According to rVV10, Mo3 Se1 Te7 W1 (P3m1, #156) (+1.5% biaxial strain in the (0001) plane, other dimensions held) has a hole mass (harmonic mean over directions) of 1.093 m_e, an energy relative to the unstrained cell of 5.342 meV/atom and a mean in-plane stress, positive in tension of 2.138 GPa.